Computed values

compound, system, method, remark, result
"La,Si-codoped polar orthorhombic (Pca2_1) Hf0.5Zr0.5O2 with La on 6.25% and Si on 3.12% of the cation sites and compensating vacancies on 1.56% of the O sites", "stress-free, one quasi-random Zr15Hf14La2SiO63 cell, single domain, axis 1 the long one and 3 along the polarization as counted from fluorite", HSE06, not checked against measurements, elastic stiffness C11 304 GPa; elastic stiffness C22 355 GPa; elastic stiffness C33 348 GPa; elastic stiffness C23 123 GPa; elastic stiffness C13 99 GPa; elastic stiffness C12 114 GPa
wurtzite GaN alloyed with La at 33.3% of the cation sites, "(0001) film at +1% biaxial strain, one quasi-random Ga32La16N48 cell, single domain", PBEsol, not checked against measurements, elastic stiffness C11 166 GPa; elastic stiffness C12 94 GPa; elastic stiffness C13 94 GPa; elastic stiffness C33 189 GPa; elastic stiffness C44 37 GPa